Crystal & Symmetry & Method & Mean Bader basin volume (La) [Å³] & Mean Bader basin volume (Mg) [Å³] & Mean Bader basin volume (Co) [Å³] \\
\hline
CoMg3La & P21/m & r²SCAN & 25.6 & 16.6 & 37.0 \\